{"compound": "YLuO3", "space_group": "P63/mmc", "system": "(11-20) surface, 5.5 Å film", "method": "AM05", "calculated E_gap [eV]": 2.61}